- amorphous In-Ga-Zn oxide (In:Ga:Zn = 1:3:2), Zn atom (bonded to 4 O; 3.60 Å from the defect) (the lower in coupling of 2 such) at an O vacancy (charge +2; the missing O was bonded to 2 In and 1 Zn; nearest metals In at 2.2 Å, In at 2.5 Å, Zn at 2.7 Å, Ga at 3.4 Å and Ga at 3.5 Å): HSE06 on r²SCAN geometries (remark: such values missed their lab check; a learned potential made the glass; includes a lasting rearrangement of the glass) quadrupole coupling C_Q of ⁶⁷Zn 21.2 MHz
- low-density amorphous InGaZnO4 (5.24 g/cm³), Zn atom (bonded to 3 O and 1 H; to 4 O without the defect; 1.72 Å from the defect) at an O vacancy holding one H (charge -1; as H on metal; the missing O was bonded to 1 In, 1 Ga and 1 Zn; nearest metals Ga at 1.7 Å, Zn at 1.9 Å, Zn at 2.9 Å, In at 3.2 Å and In at 3.6 Å): LAK on r²SCAN geometries (remark: such values missed their lab check; a learned potential made the glass; it may ionize in a larger cell; metals trap two of the electrons, and in HSE06 such forms are almost never as stable as charge +1) quadrupole coupling C_Q of ⁶⁷Zn 26.1 MHz
- amorphous In-Zn mixed oxide with a molar In-to-Zn ratio of 1:3, Zn atom (bonded to 4 O; 3.72 Å from the defect) at an O vacancy holding one H (charge -1; as H on metal; the missing O was bonded to 1 In and 3 Zn; nearest metals Zn at 1.5 Å, Zn at 1.8 Å, In at 2.0 Å, Zn at 2.5 Å and Zn at 3.1 Å): r2SCAN (remark: such values missed their lab check; a learned potential made the glass; it may ionize in a larger cell; metals trap two of the electrons, and in HSE06 such forms are almost never as stable as charge +1) quadrupole coupling C_Q of ⁶⁷Zn -12.3 MHz, field-gradient asymmetry η 0.80
- amorphous In-Zn mixed oxide with a molar In-to-Zn ratio of 1:1, Zn atom (bonded to 4 O; 2.60 Å from the defect) at interstitial H (charge +1; as a hydroxyl; nearest metals In at 2.6 Å, Zn at 2.6 Å, In at 2.7 Å, In at 2.9 Å and In at 3.0 Å): LAK on r²SCAN geometries (remark: such values missed their lab check; a learned potential made the glass; includes a lasting rearrangement of the glass) quadrupole coupling C_Q of ⁶⁷Zn -22.9 MHz
- a-In–Ga–Zn–O with cation ratio In:Ga:Zn = 1:1:2, Zn atom (bonded to 4 O; 2.33 Å from the defect) at interstitial H (charge -1; as H on metal; nearest metals Ga at 1.6 Å, Zn at 1.9 Å, Zn at 2.3 Å, In at 3.0 Å and Zn at 3.2 Å): r2SCAN (remark: such values missed their lab check; a learned potential made the glass; usually not the lowest form at this charge; includes a lasting rearrangement of the glass) quadrupole coupling C_Q of ⁶⁷Zn 27.6 MHz, field-gradient asymmetry η 0.19
- a-In–Ga–Zn–O with cation ratio In:Ga:Zn = 2:1:1, Zn atom (bonded to 4 O at 1.91 to 2.05 Å), undefected host, quenched structure no. 4: HSE06 on r²SCAN geometries (remark: such values missed their lab check; a learned potential made the glass) quadrupole coupling C_Q of ⁶⁷Zn 31.6 MHz
- amorphous In-Ga-Zn oxide (In:Ga:Zn = 5:1:3), Zn atom (bonded to 4 O; 3.76 Å from the defect) at an O vacancy (charge +2; the missing O was bonded to 3 In and 1 Ga; nearest metals In at 2.3 Å, In at 2.3 Å, Ga at 2.5 Å, In at 2.6 Å and In at 3.4 Å): LAK on r²SCAN geometries (remark: such values missed their lab check; a learned potential made the glass) quadrupole coupling C_Q of ⁶⁷Zn -25.9 MHz
- amorphous In-Zn mixed oxide with a molar In-to-Zn ratio of 1:2, Zn atom (bonded to 4 O; 3.39 Å from the defect) at an O vacancy holding one H (charge -1; as H on metal; the missing O was bonded to 2 In and 2 Zn; nearest metals Zn at 1.9 Å, Zn at 2.0 Å, In at 2.2 Å, In at 2.4 Å and Zn at 3.3 Å): HSE06 on r²SCAN geometries (remark: such values missed their lab check; a learned potential made the glass; it may ionize in a larger cell; metals trap two of the electrons, and in HSE06 such forms are almost never as stable as charge +1) quadrupole coupling C_Q of ⁶⁷Zn 30.8 MHz
- a-In–Ga–Zn–O with cation ratio In:Ga:Zn = 1:2:1, Zn atom (bonded to 4 O; 3.04 Å from the defect) at an O vacancy holding one H (charge -1; as H on metal; the missing O was bonded to 3 Ga; nearest metals Ga at 1.4 Å, Zn at 2.0 Å, Ga at 2.3 Å, Zn at 3.0 Å and Ga at 3.2 Å): r2SCAN (remark: such values missed their lab check; a learned potential made the glass; metals trap two of the electrons, and in HSE06 such forms are almost never as stable as charge +1) quadrupole coupling C_Q of ⁶⁷Zn -19.8 MHz, field-gradient asymmetry η 0.38
- a-In–Ga–Zn–O with cation ratio In:Ga:Zn = 3:1:2, Zn atom (bonded to 4 O; 3.60 Å from the defect) at interstitial H (charge +1; as a hydroxyl; nearest metals Zn at 2.3 Å, Zn at 2.3 Å, In at 2.6 Å, In at 2.9 Å and In at 3.0 Å): HSE06 on r²SCAN geometries (remark: such values missed their lab check; a learned potential made the glass) quadrupole coupling C_Q of ⁶⁷Zn 23.0 MHz
- amorphous Ga-Zn mixed oxide with a molar Ga-to-Zn ratio of 1:1, Zn atom (bonded to 4 O; 2.40 Å from the defect) at interstitial H (charge +1; as a hydroxyl; nearest metals Zn at 2.4 Å, Zn at 2.4 Å, Zn at 2.5 Å, Ga at 2.6 Å and Ga at 2.7 Å): HSE06 on r²SCAN geometries (remark: such values missed their lab check; a learned potential made the glass; includes a lasting rearrangement of the glass) quadrupole coupling C_Q of ⁶⁷Zn -15.6 MHz
- a-In–Ga–Zn–O with cation ratio In:Ga:Zn = 2:2:1, Zn atom (bonded to 4 O at 1.92 to 2.02 Å), undefected host, quenched structure no. 8: r2SCAN (remark: such values missed their lab check; a learned potential made the glass) quadrupole coupling C_Q of ⁶⁷Zn 15.4 MHz, field-gradient asymmetry η 0.65
- a-In–Ga–Zn–O with cation ratio In:Ga:Zn = 5:1:6, Zn atom (bonded to 4 O; 3.23 Å from the defect) at an O vacancy (charge 0; the missing O was bonded to 2 In and 1 Ga; nearest metals Ga at 1.5 Å, In at 1.8 Å, Zn at 3.2 Å, In at 3.3 Å and Zn at 3.4 Å): LAK on r²SCAN geometries (remark: such values missed their lab check; a learned potential made the glass; includes a lasting rearrangement of the glass) quadrupole coupling C_Q of ⁶⁷Zn 27.4 MHz
- amorphous Ga-Zn mixed oxide with a molar Ga-to-Zn ratio of 2:1, Zn atom (bonded to 4 O; 3.95 Å from the defect) at an O vacancy holding one H (charge +1; as H on metal; the missing O was bonded to 3 Ga; nearest metals Ga at 1.8 Å, Ga at 2.0 Å, Ga at 2.3 Å, Ga at 3.3 Å and Zn at 3.4 Å): r2SCAN (remark: such values missed their lab check; a learned potential made the glass) quadrupole coupling C_Q of ⁶⁷Zn -27.7 MHz, field-gradient asymmetry η 0.75
- amorphous In-Ga-Zn oxide (In:Ga:Zn = 4:1:1), Zn atom (with a share of the trapped electrons; neighbours O at 1.94, 1.98 and 2.02 Å; nearest metal In at 2.80 Å; 2.51 Å from the defect) at interstitial H (charge -1; as a hydroxyl; nearest metals In at 2.3 Å, Zn at 2.4 Å, In at 2.5 Å, Zn at 2.5 Å and In at 2.7 Å): r2SCAN (remark: such values missed their lab check; a learned potential made the glass; it may ionize in a larger cell; metals trap two of the electrons, and in HSE06 such forms are almost never as stable as charge +1) quadrupole coupling C_Q of ⁶⁷Zn 19.2 MHz, field-gradient asymmetry η 0.12
- amorphous In-Ga-Zn oxide (In:Ga:Zn = 1:3:6), Zn atom (bonded to 4 O; 3.69 Å from the defect) at an O vacancy holding two H (charge +2; as one H on metal and a hydroxyl; the missing O was bonded to 1 In, 1 Ga and 2 Zn; nearest metals Ga at 1.9 Å, Zn at 2.0 Å, Zn at 2.2 Å, In at 3.1 Å and Ga at 3.5 Å): LAK on r²SCAN geometries (remark: such values missed their lab check; a learned potential made the glass) quadrupole coupling C_Q of ⁶⁷Zn 18.5 MHz
- a-In–Ga–Zn–O with cation ratio In:Ga:Zn = 1:1:4, Zn atom (bonded to 4 O; 2.80 Å from the defect) at an O vacancy holding one H (charge +1; as H on metal; the missing O was bonded to 4 Zn; nearest metals Zn at 1.9 Å, Zn at 2.1 Å, Zn at 2.4 Å, Zn at 2.8 Å and Zn at 2.9 Å): HSE06 on r²SCAN geometries (remark: such values missed their lab check; a learned potential made the glass) quadrupole coupling C_Q of ⁶⁷Zn 17.8 MHz
- amorphous Ga-Zn oxide (Ga:Zn = 1:5), Zn atom (bonded to 4 O; 3.81 Å from the defect) at an O vacancy holding one H (charge +1; as H on metal; the missing O was bonded to 1 Ga and 3 Zn; nearest metals Zn at 1.5 Å, Zn at 2.1 Å, Zn at 2.1 Å, Ga at 2.4 Å and Zn at 3.4 Å): HSE06 on r²SCAN geometries (remark: such values missed their lab check; a learned potential made the glass) quadrupole coupling C_Q of ⁶⁷Zn 24.4 MHz
- a-In–Ga–Zn–O with cation ratio In:Ga:Zn = 3:1:1, Zn atom (bonded to 4 O; 2.82 Å from the defect) at interstitial H (charge +1; as a hydroxyl; nearest metals Zn at 2.5 Å, In at 2.7 Å, Zn at 2.7 Å, In at 2.8 Å and Zn at 2.8 Å): HSE06 on r²SCAN geometries (remark: such values missed their lab check; a learned potential made the glass; the sign means little, as η is near 1) quadrupole coupling C_Q of ⁶⁷Zn -28.1 MHz
- amorphous Ga-Zn mixed oxide with a molar Ga-to-Zn ratio of 1:2, Zn atom (bonded to 4 O; 2.65 Å from the defect) at interstitial H (charge -1; as a hydroxyl; nearest metals Ga at 2.3 Å, Zn at 2.3 Å, Zn at 2.4 Å, Zn at 2.6 Å and Zn at 2.7 Å): r2SCAN (remark: such values missed their lab check; a learned potential made the glass; metals trap two of the electrons, and in HSE06 such forms are almost never as stable as charge +1; includes a lasting rearrangement of the glass) quadrupole coupling C_Q of ⁶⁷Zn 23.7 MHz, field-gradient asymmetry η 0.40